{"formula": "diamond cubic silicon", "case": "In_Si-V_Si pair, spin magnetic moments of 2 and 1 μB in charge states -1 and -2, respectively", "xc": "HSE", "remark": "it has rearranged away from the named sites; the spin is unsure", "mass-weighted lattice relaxation ΔQ between the -1 and -2 charge states [amu^½ Å]": 0.77, "max. atomic displacement, -1/-2 [angstrom]": 0.04}
{"formula": "beta-silicon nitride", "case": "Re_Si center, spin magnetic moments of 1 and 0 μB in charge states 0 and -1, respectively", "xc": "r²SCAN", "mass-weighted lattice relaxation ΔQ between the 0 and -1 charge states [amu^½ Å]": 1.68, "max. atomic displacement, 0/-1 [angstrom]": 0.10}